Crystal, Space group, System, Theory, Result
tetragonal Ca2EuZn2Ga, I4/mmm, -, DFT-PBEsol, volume 23.8 Å³ per atom
triclinic Ag4TiGeS6, P1, -, DFT-PBEsol, volume 21.5 Å³ per atom
tetragonal NbMo5, P4/mmm, -, DFT (r2SCAN), "resistivity times mean free path, ρλ (along c) 7.485 10⁻¹⁶ Ω m²"
trigonal Ba3Zr2PbO9, P-3m1, under biaxial strain of -2.25% in the (0001) plane, DFT-PBEsol, volume 14.5 Å³ per atom